DFT results

Q: What does PBEsol ΔSCF on r2SCAN geometries give for fluorine at the oxygen position in beta-gallium oxide (charge +1, on the O site with 3 Ga at 1.84 to 1.94 Å, atom: O with 4 Ga at 1.90 to 2.06 Å, 2.7 Å from the defect) (remark: such values missed their lab check)?
A: The O 1s core-level shift relative to the same site in the perfect crystal is 0.62 eV and the O 1s core-level binding energy shift relative to the average over O sites in the perfect crystal is 0.73 eV.

Q: What does r2SCAN+rVV10 give for a t-ZrO₂ (101) slab in vacuum (P42/nmc, 5 cation layers) (Miller indices refer to a 3.6 × 3.6 × 5.2 Å cell, 1×2 supercell, clean surfaces) (remark: not checked against measurements)?
A: The separation of cation layers 1 and 2 (layer 1 outermost, mean of the two faces) is 2.916 Å and the separation of cation layers 2 and 3 (layer 1 outermost, mean of the two faces) is 2.953 Å.

Task: estimate the r2SCAN+rVV10 result for one He atom in hydrogenated amorphous silicon nitride (SiN:H) with 20% H (modelled as Si44N62H26) (at one cell's bottleneck, in a ring of 9 Si and 9 N atoms, centred 1.5 Å from the nearest atom of the undisturbed glass, closest contact He to H 1.73 Å) (remark: not checked against measurements; the glass is a bond-switching model).
Answer: bottleneck energy of the easiest permeation path through the glass, relative to the permeant in vacuum 0.46 eV, diffusion barrier (highest point on the lowest-barrier path through the glass, relative to the lowest-energy site) 0.44 eV and change in the permeation barrier due to zero-point motion 0.06 eV

Task: estimate the scalar-relativistic MP2 result for an isolated system of one neutral sodium atom and one neutral potassium atom (spin treatment: unrestricted, state: lowest found) (remark: unlike r2SCAN's).
Answer: net number of unpaired electrons at 0.7 Å 0.00

Q: What does LC-ωPBE-D3(BJ)/SMD//B3LYP-D4 give for the aqueous cleavage of the Si-Ge bond of Si(SiH3)2(OH)-GeH3 (a cluster model of SiGe) by HF2⁻ (3 further explicit waters, etchant at 1 mol/L, associative path) (remark: this method missed its lab check; no saddle was found, so a constrained structure stands in for it)?
A: The ΔG_TS2 relative to the free reactants (Si-Ge breaking, T = 25 °C) is 86.5 kJ/mol.

Task: estimate the HSE06 ΔSCF on r2SCAN+rVV10 geometries result for a C atom (in C7H7O; bonded to 3 C) of reacted benzaldehyde (turned into C7H7O (with H from the slab, on Si)) on H/Si₀.₅Ge₀.₅(100)-(2×1) with two H per dimer, one on each atom (0.82 nm⁻² coverage) (remark: its lab check passed, but had no case like this; one random arrangement of the alloy; other products may be lower).
Answer: EB(C 1s) (adsorbate-free surface E_vac = 0, calibrated to one experimental line) 289.42 eV

Task: estimate the transition-state theory on r2SCAN+rVV10 (no better than guessing on published processes) result for the initial uptake of HfCl4 after the inhibitor butyltrihydroxysilane (100 Pa; a layer with a one-molecule gap in each cell wherever it stays) on bare W(110) vs. amorphous Si₃N₄ (4.3 nm⁻² NH₂, 4.3 nm⁻² NH) (precursor partial pressure 10 Pa) (remark: this method missed its lab check on sticking probabilities; first steps on ideal surfaces, not a film's selectivity; one patch of a glass that a learned potential made; the slab has a lower form; this approach missed its lab check on selectivity; uptake on Si3N4 may be too high; uptake on W(110) is rough).
Answer: log10(R_W(110)/R_Si₃N₄) for uptake at 150 °C -7.1, log10(R_W(110)/R_Si₃N₄) for uptake at 250 °C -6.8 and log10(R_W(110)/R_Si₃N₄) for uptake at 350 °C -6.5

Q: What does LAK on r2SCAN geometries give for an In atom (bonded to 6 O at 2.05 to 2.56 Å) in amorphous In-Ga-Zn oxide (In:Ga:Zn = 2:1:1) (defect-free, quenched sample 2) (remark: such values missed their lab check, which had only other elements; a learned potential made the glass)?
A: The indium-115 quadrupolar coupling C_Q is 272 MHz.